1. unsupported 5-cation-layer HfO2 (111) slab cleaved from the cubic Fm-3m phase, in-plane lattice relaxed, with areas as cut, bare, held to its symmetry: PBEsol on r2SCAN+rVV10 geometries (remark: not checked against measurements; keeps its phase only while its symmetry is held) surface energy γ (mean of both faces) 0.91 J/m², ΔE_tot w.r.t. the bulk P21/c phase 452.5 meV per cation, magnitude of the vacuum-level step across the film 0.00 eV
2. free-standing Hf0.5Zr0.5O2 slab (parent phase: monoclinic P21/c, orientation: (-101), cation layers: 6), layered order with Hf and Zr each on every other plane, no surface passivation: PBEsol on r2SCAN+rVV10 geometries (remark: not checked against measurements) surface energy γ (mean of both faces) 1.36 J/m², ΔE_tot w.r.t. the bulk P21/c phase 494.3 meV per cation, magnitude of the vacuum-level step across the film 0.00 eV
3. vacuum-separated ZrO2 (101) slab containing 3 cation planes and constructed from the tetragonal structure (space group P42/nmc), pristine surface, indexed using lattice parameters 3.6, 3.6 and 5.2 Å: HSE06 on r2SCAN+rVV10 geometries (remark: not checked against measurements) surface energy γ (mean of both faces) 1.15 J/m², ΔE_tot w.r.t. the bulk P21/c phase 638.2 meV per cation, energy of the parent bulk crystal relative to the bulk monoclinic (P21/c) phase 95.3 meV per cation, magnitude of the vacuum-level step across the film 0.00 eV